{"formula": "(Zr₀.₂₅Hf₀.₇₅)₂Si", "sg": "No. 140", "case": "disordered solid solution", "xc": "r²SCAN", "alloy mixing energy E_mix [meV/atom]": 2.6, "enthalpic interaction parameter [eV per shared site]": 0.021, "ρ [g/cc]": 10.08, "relative volume deviation from Vegard's law [%]": 0.0}
{"formula": "Sr0.257Ba0.743O2", "sg": "I4/mmm", "case": "random alloy", "xc": "r²SCAN", "alloy mixing energy E_mix [meV/atom]": 8.4, "enthalpic interaction parameter [eV per shared site]": 0.132, "ρ [g/cc]": 5.40, "relative volume deviation from Vegard's law [%]": 1.1}
{"formula": "Cd0.886Mg0.114Se", "sg": "F-43m", "case": "random alloy", "xc": "r2SCAN+rVV10", "alloy mixing energy E_mix [meV/atom]": 0.9, "enthalpic interaction parameter [eV per shared site]": 0.018, "ρ [g/cc]": 5.36, "relative volume deviation from Vegard's law [%]": 0.0}
{"formula": "LaCu₀.₆₂₅Al₀.₃₇₅O₃", "sg": "No. 167", "case": "disordered solid solution", "xc": "r²SCAN", "remark": "The cell didn't keep the structure that is given, since the atoms of one kind of site moved 0.09 Å together, so its values are those of a distorted form", "alloy mixing energy E_mix [meV/atom]": 22.6, "enthalpic interaction parameter [eV per shared site]": 0.482, "total spin moment per atom [μB/atom]": 0.00, "ρ [g/cc]": 6.96, "relative volume deviation from Vegard's law [%]": 0.3}
{"formula": "Cu₂Cd₀.₇₅Mn₀.₂₅SiS₄", "sg": "No. 31", "case": "disordered solid solution", "xc": "r²SCAN", "alloy mixing energy E_mix [meV/atom]": 0.9, "enthalpic interaction parameter [eV per shared site]": 0.038, "total spin moment per atom [μB/atom]": 0.00, "ρ [g/cc]": 4.18, "relative volume deviation from Vegard's law [%]": 0.0}
{"formula": "CdTe0.486Se0.514", "sg": "F-43m", "case": "random alloy", "xc": "r2SCAN+rVV10", "alloy mixing energy E_mix [meV/atom]": 9.9, "enthalpic interaction parameter [eV per shared site]": 0.080, "ρ [g/cc]": 5.71, "relative volume deviation from Vegard's law [%]": -0.2}
{"formula": "PbTeS (74.3% S)", "sg": "No. 225", "case": "disordered solid solution", "xc": "r2SCAN+rVV10", "alloy mixing energy E_mix [meV/atom]": 30.8, "enthalpic interaction parameter [eV per shared site]": 0.323, "ρ [g/cc]": 7.74, "relative volume deviation from Vegard's law [%]": 0.6}
{"formula": "(La₀.₇₅Dy₀.₂₅)₂O₃", "sg": "No. 206", "case": "disordered solid solution", "xc": "r²SCAN", "alloy mixing energy E_mix [meV/atom]": 19.4, "enthalpic interaction parameter [eV per shared site]": 0.259, "ρ [g/cc]": 6.42, "relative volume deviation from Vegard's law [%]": -0.1}
{"formula": "CuRh₂S₂Se₂", "sg": "No. 227", "case": "disordered solid solution", "xc": "r²SCAN", "alloy mixing energy E_mix [meV/atom]": 8.7, "enthalpic interaction parameter [eV per shared site]": 0.061, "ρ [g/cc]": 6.43, "relative volume deviation from Vegard's law [%]": -0.1}
{"formula": "GdTa0.5Nb0.5O4", "sg": "C2/c", "case": "random alloy", "xc": "r²SCAN", "alloy mixing energy E_mix [meV/atom]": 0.4, "enthalpic interaction parameter [eV per shared site]": 0.009, "total spin moment per atom [μB/atom]": 0.00, "ρ [g/cc]": 7.83, "relative volume deviation from Vegard's law [%]": -0.1}
{"formula": "Ge₀.₈₆₇Pt₀.₁₃₃Te", "sg": "No. 160", "case": "disordered solid solution", "xc": "r2SCAN+rVV10", "alloy mixing energy E_mix [meV/atom]": 38.1, "enthalpic interaction parameter [eV per shared site]": 0.660, "ρ [g/cc]": 7.05, "relative volume deviation from Vegard's law [%]": -3.0}
{"formula": "Zr0.233Ta0.767C", "sg": "Fm-3m", "case": "random alloy", "xc": "r²SCAN", "alloy mixing energy E_mix [meV/atom]": -15.4, "enthalpic interaction parameter [eV per shared site]": -0.172, "ρ [g/cc]": 12.42, "relative volume deviation from Vegard's law [%]": -0.4}
{"formula": "Sn(S₀.₈₇₀₅Te₀.₁₂₉₅)₂", "sg": "No. 164", "case": "disordered solid solution", "xc": "r2SCAN+rVV10", "alloy mixing energy E_mix [meV/atom]": 21.0, "enthalpic interaction parameter [eV per shared site]": 0.280, "ρ [g/cc]": 4.65, "relative volume deviation from Vegard's law [%]": 2.3}
{"formula": "InAlAs (75.6% In)", "sg": "No. 216", "case": "disordered solid solution", "xc": "r2SCAN+rVV10", "alloy mixing energy E_mix [meV/atom]": 7.7, "enthalpic interaction parameter [eV per shared site]": 0.083, "ρ [g/cc]": 5.24, "relative volume deviation from Vegard's law [%]": -0.3}
{"formula": "Zn(V₀.₂₅Al₀.₇₅)₂O₄", "sg": "No. 141", "case": "disordered solid solution", "xc": "r2SCAN+U", "alloy mixing energy E_mix [meV/atom]": 11.8, "enthalpic interaction parameter [eV per shared site]": 0.220, "ρ [g/cc]": 4.76, "relative volume deviation from Vegard's law [%]": 0.3}
{"formula": "Y₀.₇₅Sr₀.₂₅B₆", "sg": "No. 221", "case": "disordered solid solution", "xc": "r²SCAN", "alloy mixing energy E_mix [meV/atom]": -5.4, "enthalpic interaction parameter [eV per shared site]": -0.203, "ρ [g/cc]": 3.67, "relative volume deviation from Vegard's law [%]": -0.2}
{"formula": "Pb₀.₂₄₄Mg₀.₇₅₆Se", "sg": "No. 225", "case": "disordered solid solution", "xc": "r2SCAN+rVV10", "alloy mixing energy E_mix [meV/atom]": 55.2, "enthalpic interaction parameter [eV per shared site]": 0.598, "ρ [g/cc]": 5.45, "relative volume deviation from Vegard's law [%]": 1.5}
{"formula": "PbZr₀.₇₅Hf₀.₂₅O₃", "sg": "No. 55", "case": "disordered solid solution", "xc": "r²SCAN", "alloy mixing energy E_mix [meV/atom]": 0.2, "enthalpic interaction parameter [eV per shared site]": 0.005, "ρ [g/cc]": 8.55, "relative volume deviation from Vegard's law [%]": 0.0}
{"formula": "Mg0.625Ni0.375S", "sg": "Fm-3m", "case": "random alloy", "xc": "r²SCAN", "alloy mixing energy E_mix [meV/atom]": 48.3, "enthalpic interaction parameter [eV per shared site]": 0.412, "ρ [g/cc]": 3.52, "relative volume deviation from Vegard's law [%]": 0.9}
{"formula": "La₀.₇₅Y₀.₂₅VO₃", "sg": "No. 14", "case": "disordered solid solution", "xc": "r2SCAN+U", "alloy mixing energy E_mix [meV/atom]": 13.8, "enthalpic interaction parameter [eV per shared site]": 0.369, "total spin moment per atom [μB/atom]": 0.00, "ρ [g/cc]": 6.25, "relative volume deviation from Vegard's law [%]": 0.4}
{"formula": "Mo₀.₉₅Hf₀.₀₅Se₂", "sg": "No. 160", "case": "disordered solid solution", "xc": "r2SCAN+rVV10", "alloy mixing energy E_mix [meV/atom]": 15.3, "enthalpic interaction parameter [eV per shared site]": 0.969, "ρ [g/cc]": 6.90, "relative volume deviation from Vegard's law [%]": -0.7}
{"formula": "Au₀.₄₇₆Pt₀.₅₂₄Al₂", "sg": "No. 225", "case": "disordered solid solution", "xc": "r²SCAN", "alloy mixing energy E_mix [meV/atom]": -7.9, "enthalpic interaction parameter [eV per shared site]": -0.095, "ρ [g/cc]": 7.85, "relative volume deviation from Vegard's law [%]": 0.2}
{"formula": "Ta₂V₀.₃₃₃Mg₀.₆₆₇O₆", "sg": "No. 136", "case": "disordered solid solution", "xc": "r2SCAN+U", "alloy mixing energy E_mix [meV/atom]": 0.1, "enthalpic interaction parameter [eV per shared site]": 0.005, "total spin moment per atom [μB/atom]": 0.00, "ρ [g/cc]": 7.90, "relative volume deviation from Vegard's law [%]": 0.0}
{"formula": "Zr2InN0.25C0.75", "sg": "P63/mmc", "case": "random alloy", "xc": "r²SCAN", "alloy mixing energy E_mix [meV/atom]": -14.8, "enthalpic interaction parameter [eV per shared site]": -0.315, "ρ [g/cc]": 7.08, "relative volume deviation from Vegard's law [%]": 0.0}